Calculated properties

1. gaseous TiCl4(NH3)⁺, doublet, cation of: amminetetrachlorotitanium: ωB97X-D3(BJ) largest Cl-Ti-N angle 150 degrees